| Compound | Symmetry | System | Method | Remark | Calculated band gap E_g [eV] | experiment |
|---|---|---|---|---|---|---|
| 6H-SiC | P63mc | +4.5% biaxial strain in the (0001) plane, other dimensions held | WC | - | 1.66 | unstrained SiC (α (mainly 6H), P63mc): band gap 2.86 eV (298 K) |
| HgZn3Te4 | P3m1, #156 | (11-20) in-plane biaxial strain of -1.5% | DFT (r2SCAN) | - | 0.88 | - |
| Sc2Se2Te | R3m, #160 | - | hybrid DFT (HSE06) | - | 0.82 | - |
| HfCoNi2Si4 | Pm, #6 | under uniaxial strain of -2% in the [100] direction | LAK | - | 0.00 | - |
| Sr3SiS | P3m1, #156 | - | DFT (PBEsol) | - | 0.47 | - |
| α-titanium | P63/mmc, #194 | at a pressure of 2 GPa | DFT (PBE) | - | 0.00 | Ti (P63/mmc) at ambient pressure: band gap 0 eV (a metal, no gap) |
| CsSnI3 | P4/mbm | - | HSE06+D3(BJ) | - | 0.99 | - |
| Sb3AsSe3 | R3m | -1.2% uniaxial strain along [1-100] | hybrid DFT (HSE06) | - | 1.24 | - |
| Pb2HfTiO6 | Pmm2, #25 | - | RPBE | - | 2.40 | - |
| SiGe | Ama2, #40 | under uniaxial strain of +1.6% in the [100] direction | GW (G0W0@PBEsol) | - | 0.68 | Si0.5Ge0.5 (alloy, amorphous): optical gap 1.45 eV (film, hydrogenated a-Si,Ge:H, about 50 at.% Ge, glow discharge, Tauc plot) |
| Al6P5As | P3m1, #156 | - | HSE06@PBE | - | 2.34 | - |
| Li2N2S3O3 | C2, #5 | - | r2SCAN0+D4 | - | 2.06 | - |
| GeBiSbTe4 | R-3m, #166 | - | DFT (LDA) | - | 0.25 | band gap 0.2 eV (trigonal) |
| Ni3PdInBi | P3m1, #156 | - | DFT (PBEsol) | - | 0.00 | - |
| t-tellurium | - | - | vdW-DF | - | 0.29 | band gap 0.33 eV (0 K, direct) |
| Zn4S3O | Cm | +2.4% biaxial strain in the (010) plane, other dimensions held | HSE06@PBE | - | 1.68 | - |
| WTiN | Pmn21, #31 | - | DFT (LDA) | - | 0.00 | - |
| molybdenum disulfide | - | 2D form | hybrid DFT (HSE06) | - | 2.32 | - |
| La2NiZnS6 | R-3, #148 | at a pressure of 4 GPa | DFT (PBE) | - | 0.00 | - |
| AlB3P4 | P-6m2 | - | SCAN | doubtful: so small a gap may close between the k-points | 0.05 | - |
| MgCdZn2O4 | Amm2, #38 | - | PBE0@PBE | - | 3.05 | - |
| CdSnSiGeO7 | P1, #1 | - | DFT (PBEsol) | - | 2.29 | - |
| Sr3ZrSn2O9 | Cmmm, #65 | at the lattice parameters of Ba3ZrSn2O9 | HSE06@PBE | - | 3.33 | - |
| GeSiO4 | Cc, #9 | (001) in-plane biaxial strain of -0.8% | DFT (PBE) | - | 4.35 | - |